Simulation summary

gaseous AcOEt, name: ethyl acetate / G0W0@ωB97X-D3(BJ)//ωB97X-D3(BJ) / binding energy of occupied level 13 (counted from the highest, with levels of like energy grouped) 19.1 eV
gaseous GeCl2(py), name: dichloro(pyridine)germanium / G0W0@ωB97X-D3(BJ)//ωB97X-D3(BJ) / binding energy of occupied level 13 (counted from the highest, with levels of like energy grouped) 16.8 eV / binding energy of occupied level 14 (counted from the highest, with levels of like energy grouped) 17.1 eV / binding energy of occupied level 15 (counted from the highest, with levels of like energy grouped) 17.4 eV / binding energy of occupied level 16 (counted from the highest, with levels of like energy grouped) 19.0 eV
gaseous As(CF3), name: (trifluoromethyl)arsenic / G0W0@ωB97X-D3(BJ)//ωB97X-D3(BJ) (remark: not checked against measurements) / binding energy of occupied level 13 (counted from the highest, with levels of like energy grouped) 23.6 eV / binding energy of occupied level 14 (counted from the highest, with levels of like energy grouped) 38.1 eV / binding energy of occupied level 15 (counted from the highest, with levels of like energy grouped) 40.8 eV
gaseous CuCp(C2Me2), name: (2-butyne)(cyclopentadienyl)copper / G0W0@ωB97X-D3(BJ)//ωB97X-D3(BJ) (remark: not checked against measurements) / binding energy of occupied level 13 (counted from the highest, with levels of like energy grouped) 15.2 eV / binding energy of occupied level 14 (counted from the highest, with levels of like energy grouped) 15.4 eV / binding energy of occupied level 15 (counted from the highest, with levels of like energy grouped) 16.7 eV / binding energy of occupied level 16 (counted from the highest, with levels of like energy grouped) 16.8 eV / binding energy of occupied level 17 (counted from the highest, with levels of like energy grouped) 17.2 eV / binding energy of occupied level 18 (counted from the highest, with levels of like energy grouped) 21.6 eV
gaseous CoCp2, name: bis(cyclopentadienyl)cobalt / G0W0@ωB97X-D3(BJ)//ωB97X-D3(BJ) (remark: not checked against measurements; a ground state's spin is unsure) / binding energy of occupied level 13 (counted from the highest, with levels of like energy grouped) 13.0 eV / binding energy of occupied level 14 (counted from the highest, with levels of like energy grouped) 13.0 eV / binding energy of occupied level 15 (counted from the highest, with levels of like energy grouped) 13.6 eV / binding energy of occupied level 16 (counted from the highest, with levels of like energy grouped) 13.7 eV / binding energy of occupied level 17 (counted from the highest, with levels of like energy grouped) 13.8 eV / binding energy of occupied level 18 (counted from the highest, with levels of like energy grouped) 13.8 eV
gaseous GeH2Et, name: ethyldihydridogermanium / G0W0@ωB97X-D3(BJ)//ωB97X-D3(BJ) (remark: not checked against measurements) / binding energy of occupied level 13 (counted from the highest, with levels of like energy grouped) 24.4 eV
gaseous Cu(nacnac)(CNMe), name: (N,N'-dimethyl-2,4-pentanediiminato)(methyl isocyanide)copper / G0W0@ωB97X-D3(BJ)//ωB97X-D3(BJ) (remark: not checked against measurements) / binding energy of occupied level 13 (counted from the highest, with levels of like energy grouped) 13.0 eV / binding energy of occupied level 14 (counted from the highest, with levels of like energy grouped) 13.1 eV / binding energy of occupied level 15 (counted from the highest, with levels of like energy grouped) 13.3 eV / binding energy of occupied level 16 (counted from the highest, with levels of like energy grouped) 13.4 eV / binding energy of occupied level 17 (counted from the highest, with levels of like energy grouped) 13.8 eV / binding energy of occupied level 18 (counted from the highest, with levels of like energy grouped) 14.0 eV
gaseous AlH(NEtMe), name: (ethylmethylamido)hydridoaluminium / G0W0@ωB97X-D3(BJ)//ωB97X-D3(BJ) (remark: not checked against measurements) / binding energy of occupied level 13 (counted from the highest, with levels of like energy grouped) 19.7 eV / binding energy of occupied level 14 (counted from the highest, with levels of like energy grouped) 21.4 eV / binding energy of occupied level 15 (counted from the highest, with levels of like energy grouped) 24.1 eV / binding energy of occupied level 16 (counted from the highest, with levels of like energy grouped) 27.4 eV
gaseous Nb(OEt)2, name: diethoxoniobium / G0W0@ωB97X-D3(BJ)//ωB97X-D3(BJ) (remark: not checked against measurements) / binding energy of occupied level 13 (counted from the highest, with levels of like energy grouped) 20.0 eV / binding energy of occupied level 14 (counted from the highest, with levels of like energy grouped) 20.4 eV / binding energy of occupied level 15 (counted from the highest, with levels of like energy grouped) 23.8 eV / binding energy of occupied level 16 (counted from the highest, with levels of like energy grouped) 29.6 eV / binding energy of occupied level 17 (counted from the highest, with levels of like energy grouped) 30.2 eV / binding energy of occupied level 18 (counted from the highest, with levels of like energy grouped) 38.4 eV
gaseous Si(CF3)Cl2, name: dichloro(trifluoromethyl)silicon / G0W0@ωB97X-D3(BJ)//ωB97X-D3(BJ) (remark: not checked against measurements) / binding energy of occupied level 13 (counted from the highest, with levels of like energy grouped) 16.0 eV / binding energy of occupied level 14 (counted from the highest, with levels of like energy grouped) 17.0 eV / binding energy of occupied level 15 (counted from the highest, with levels of like energy grouped) 17.1 eV / binding energy of occupied level 16 (counted from the highest, with levels of like energy grouped) 17.5 eV / binding energy of occupied level 17 (counted from the highest, with levels of like energy grouped) 20.3 eV / binding energy of occupied level 18 (counted from the highest, with levels of like energy grouped) 20.3 eV
gaseous GeF4(SMe2), name: (dimethyl sulfide)tetrafluorogermanium / G0W0@ωB97X-D3(BJ)//ωB97X-D3(BJ) / binding energy of occupied level 13 (counted from the highest, with levels of like energy grouped) 17.0 eV / binding energy of occupied level 14 (counted from the highest, with levels of like energy grouped) 17.2 eV / binding energy of occupied level 15 (counted from the highest, with levels of like energy grouped) 19.7 eV
gaseous GeCl3(dmp), name: trichloro(3-dimethylaminopropyl)germane / G0W0@ωB97X-D3(BJ)//ωB97X-D3(BJ) / binding energy of occupied level 13 (counted from the highest, with levels of like energy grouped) 15.9 eV / binding energy of occupied level 14 (counted from the highest, with levels of like energy grouped) 16.8 eV / binding energy of occupied level 15 (counted from the highest, with levels of like energy grouped) 16.9 eV / binding energy of occupied level 16 (counted from the highest, with levels of like energy grouped) 17.4 eV / binding energy of occupied level 17 (counted from the highest, with levels of like energy grouped) 19.5 eV